DFT results

| Compound | Case | Method | Remark | Rice-Wang change in the work of separation per solute atom (negative if embrittling) (solute on the RuAl fracture surface) [eV] |
|---|---|---|---|---|
| titanium on Ru sites in the RuAl(110) / N-terminated TiN(111) coincidence interface | A = 1.64 nm² per solute, coincidence lattice of 13:21 surface meshes, azimuthal rotation 11.3°, TiN strained by 1.7% and -1.2% | PBEsol | the same calculation in r2SCAN missed its lab check; an idealized interface, with no sites tried inside the TiN | 1.74 |